Simulation summary

Compound; Space group; System; Functional; Remark; Result
wurtzite GaN; P63mc; N on Ga's site, charge +1, C3v symmetry, atom: the defect's N, with 3 N as neighbours; DFT (r2SCAN); -; "single-atom (Einstein) wavenumber (stiffest axis, with all other atoms held) 646 cm-1; single-atom (Einstein) wavenumber (middle axis, with all other atoms held) 624 cm-1; single-atom (Einstein) wavenumber (softest axis, with all other atoms held) 474 cm-1"
2H-MoS2; No. 194; hydrogen at an interstitial site paired with a carbon atom occupying a sulfur lattice site, 2H polytype, at the measured lattice, charge -1, C3v symmetry, atom: the defect's C, with 1 H and 3 Mo as neighbours; DFT (r2SCAN); -; "single-atom (Einstein) wavenumber (stiffest axis, with all other atoms held) 1048 cm-1; single-atom (Einstein) wavenumber (middle axis, with all other atoms held) 574 cm-1; single-atom (Einstein) wavenumber (softest axis, with all other atoms held) 570 cm-1"
beta-Si3N4; -; oxygen at an interstitial site paired with a carbon atom occupying a nitrogen lattice site, charge 0, Cs symmetry, atom: the defect's C, with 1 O and 3 Si as neighbours; RPBE at r²SCAN's lattice; -; single-atom (Einstein) wavenumber (stiffest axis, with all other atoms held) 872 cm-1
quartz (SiO2); No. 154; fluorine atom occupying an oxygen lattice site paired with an aluminum atom occupying a silicon lattice site, charge 0, C1 symmetry, atom: the defect's F, with 1 Si and 1 Al as neighbours; DFT (r2SCAN); -; "single-atom (Einstein) wavenumber (stiffest axis, with all other atoms held) 614 cm-1; single-atom (Einstein) wavenumber (middle axis, with all other atoms held) 304 cm-1; single-atom (Einstein) wavenumber (softest axis, with all other atoms held) 234 cm-1"
Si; -; substitutional sulfur paired with substitutional nitrogen, charge +1, C3v symmetry, atom: the defect's S, with 3 Si as neighbours; DFT (r2SCAN); -; "single-atom (Einstein) wavenumber (stiffest axis, with all other atoms held) 287 cm-1; single-atom (Einstein) wavenumber (middle axis, with all other atoms held) 285 cm-1; single-atom (Einstein) wavenumber (softest axis, with all other atoms held) 216 cm-1"
β-Ga2O3; C2/m; F on O's site, charge +1, at a 3-fold site of O, Cs symmetry, atom: the defect's F, with 3 Ga as neighbours; HSE06 at r²SCAN's lattice; -; single-atom (Einstein) wavenumber (stiffest axis, with all other atoms held) 402 cm-1
4H-SiC; -; vacancy on the silicon sublattice paired with a nitrogen atom occupying a carbon lattice site, 4H polytype, charge -2, C1 but nearly Cs symmetry, atom: the defect's N, with 3 Si as neighbours; RPBE at r²SCAN's lattice; -; single-atom (Einstein) wavenumber (stiffest axis, with all other atoms held) 758 cm-1
monoclinic HfO2; No. 14; carbon atom occupying an oxygen lattice site paired with a carbon atom occupying an oxygen lattice site, charge -1, at a 4-fold site of O and a 3-fold site of O, C1 symmetry, atom: one of the defect's two C, with 1 C and 4 Hf as neighbours; DFT (r2SCAN); -; "single-atom (Einstein) wavenumber (stiffest axis, with all other atoms held) 803 cm-1; single-atom (Einstein) wavenumber (middle axis, with all other atoms held) 760 cm-1; single-atom (Einstein) wavenumber (softest axis, with all other atoms held) 520 cm-1"
zinc-blende Si0.5Ge0.5; -; silicon self-interstitial, an ordered alloy, charge 0, C1 symmetry, atom: the defect's Si, with 4 Si and 1 Ge as neighbours; DFT (r2SCAN); -; "single-atom (Einstein) wavenumber (stiffest axis, with all other atoms held) 366 cm-1; single-atom (Einstein) wavenumber (middle axis, with all other atoms held) 352 cm-1; single-atom (Einstein) wavenumber (softest axis, with all other atoms held) 285 cm-1"
monoclinic ZrO2; P21/c; Ti on Zr's site next to interstitial O, charge 0, C1 symmetry, atom: the defect's O, with 1 O and 3 Zr as neighbours; DFT (r2SCAN); the structure may be metastable in r2SCAN; "single-atom (Einstein) wavenumber (stiffest axis, with all other atoms held) 673 cm-1; single-atom (Einstein) wavenumber (middle axis, with all other atoms held) 482 cm-1; single-atom (Einstein) wavenumber (softest axis, with all other atoms held) 383 cm-1"
sinoite (Si2N2O); -; vacancy on the silicon sublattice paired with an oxygen antisite on the nitrogen site, charge -3, C1 symmetry, atom: the defect's O, with 2 Si as neighbours; DFT (r2SCAN); -; "single-atom (Einstein) wavenumber (stiffest axis, with all other atoms held) 1052 cm-1; single-atom (Einstein) wavenumber (middle axis, with all other atoms held) 369 cm-1; single-atom (Einstein) wavenumber (softest axis, with all other atoms held) 291 cm-1"
ZnO; -; oxygen self-interstitial, charge 0, C1 but nearly Cs symmetry, atom: the defect's O, with 1 O and 2 Zn as neighbours; DFT (r2SCAN); -; "single-atom (Einstein) wavenumber (stiffest axis, with all other atoms held) 684 cm-1; single-atom (Einstein) wavenumber (middle axis, with all other atoms held) 548 cm-1; single-atom (Einstein) wavenumber (softest axis, with all other atoms held) 195 cm-1"
bixbyite In2O3; -; oxygen self-interstitial paired with the oxygen self-interstitial, charge 0, C1 symmetry, atom: one of the defect's two O, with 1 O and 2 In as neighbours; DFT (r2SCAN); -; "single-atom (Einstein) wavenumber (stiffest axis, with all other atoms held) 689 cm-1; single-atom (Einstein) wavenumber (middle axis, with all other atoms held) 505 cm-1; single-atom (Einstein) wavenumber (softest axis, with all other atoms held) 221 cm-1"
InGaZnO4; P2/m; Li on Zn's site next to Si on Ga's site, Ga and Zn ordered in rows, charge 0, C1 symmetry, atom: the defect's Si, with 4 O as neighbours; DFT (r2SCAN); -; "single-atom (Einstein) wavenumber (stiffest axis, with all other atoms held) 663 cm-1; single-atom (Einstein) wavenumber (middle axis, with all other atoms held) 640 cm-1; single-atom (Einstein) wavenumber (softest axis, with all other atoms held) 523 cm-1"
zircon-type HfSiO4; -; silicon antisite on the hafnium site, charge -2, C1 symmetry, atom: the defect's Si, with 3 O as neighbours; DFT (r2SCAN); -; "single-atom (Einstein) wavenumber (stiffest axis, with all other atoms held) 325 cm-1; single-atom (Einstein) wavenumber (middle axis, with all other atoms held) 297 cm-1; single-atom (Einstein) wavenumber (softest axis, with all other atoms held) 262 cm-1"
θ-Al2O3; No. 12; hydrogen at an interstitial site paired with a fluorine atom occupying an oxygen lattice site, charge 0, at a 3-fold site of O, C1 symmetry, atom: the defect's F, with 3 Al and 1 H as neighbours; DFT (r2SCAN); -; "single-atom (Einstein) wavenumber (stiffest axis, with all other atoms held) 491 cm-1; single-atom (Einstein) wavenumber (middle axis, with all other atoms held) 320 cm-1; single-atom (Einstein) wavenumber (softest axis, with all other atoms held) 256 cm-1"
2H-WSe2; No. 194; hydrogen at an interstitial site paired with a nitrogen atom occupying a selenium lattice site, 2H polytype, at the measured lattice, charge 0, C3v symmetry, atom: the defect's H, with 1 N as neighbours; DFT (r2SCAN); -; "single-atom (Einstein) wavenumber (stiffest axis, with all other atoms held) 3343 cm-1; single-atom (Einstein) wavenumber (middle axis, with all other atoms held) 880 cm-1; single-atom (Einstein) wavenumber (softest axis, with all other atoms held) 874 cm-1"